Calculated properties

| crystal | case | functional | remark | result |
|---|---|---|---|---|
| a-In-Ga-Zn-O (In:Ga:Zn = 1:3:6) containing an H_i defect | 154-atom sample no. 6, Fermi level at the conduction band minimum, against ½H2 | HISS | a learned potential made the glass; not checked against measurements | formation energy E^f[X^q] of the lowest-energy site, q = +1 -0.42 eV; minimum E_form over sites (q = -1, non-hydride structures omitted at q = -1) 0.11 eV; ΔEf of OH adjacent to two trapped electrons at its lowest-energy site (q = -1) -0.41 eV |
| oxygen vacancy, low-density amorphous InGaZnO4, 5.24 g/cc | 168-atom sample no. 1, Fermi level at the conduction band minimum, against ½O2 | DD-PBE0 | a learned potential made the glass; not checked against measurements | formation energy E^f[X^q] of the lowest-energy site, q = +2 3.91 eV; formation energy E^f[X^q] of the lowest-energy site, q = 0 2.47 eV |
| a-In-Ga-Zn-O (In:Ga:Zn = 1:4:1) containing an H_i defect | 174-atom sample no. 8, Fermi level at the conduction band minimum, against ½H2 | DD-PBE0 | a learned potential made the glass; not checked against measurements; includes a lasting rearrangement of the glass | ΔEf of OH adjacent to two trapped electrons at its lowest-energy site (q = -1) -0.64 eV |
| oxygen vacancy in amorphous indium–gallium–zinc oxide (In:Ga:Zn atomic ratio 1:2:1) | 171-atom sample no. 6, Fermi level at the conduction band minimum, against ½O2 | HISS | a learned potential made the glass; not checked against measurements | formation energy E^f[X^q] of the lowest-energy site, q = +2 3.68 eV; formation energy E^f[X^q] of the lowest-energy site, q = 0 2.82 eV |
| oxygen vacancy in amorphous Ga–Zn–O (Ga:Zn = 2:1) | 168-atom sample no. 8, Fermi level at the conduction band minimum, against ½O2 | HSE06 (relaxed in HSE06) | a learned potential made the glass; not checked against measurements; corrected for the glass's own relaxation | formation energy E^f[X^q] of the lowest-energy site, q = +2 3.61 eV |
| H interstitial in amorphous In-Zn-O (In:Zn = 1:1) | 162-atom sample no. 4, Fermi level at the conduction band minimum, against ½H2 | r2SCAN | a learned potential made the glass; not checked against measurements; corrected for the glass's own relaxation | formation energy E^f[X^q] of the lowest-energy site, q = +1 -1.76 eV |
| a-In-Ga-Zn-O (In:Ga:Zn = 2:1:3) containing an H_i defect | 162-atom sample no. 3, Fermi level at the conduction band minimum, against ½H2 | HSE06 | a learned potential made the glass; not checked against measurements | formation energy E^f[X^q] of the lowest-energy site, q = +1 -1.02 eV; minimum E_form over sites (q = -1, non-hydride structures omitted at q = -1) 0.64 eV |
| interstitial H in amorphous In-Ga oxide (In:Ga = 1:1) | 180-atom sample no. 1, Fermi level at the conduction band minimum, against ½H2 | HISS | a learned potential made the glass; not checked against measurements; includes a lasting rearrangement of the glass | ΔEf of OH adjacent to two trapped electrons at its lowest-energy site (q = -1) 0.09 eV |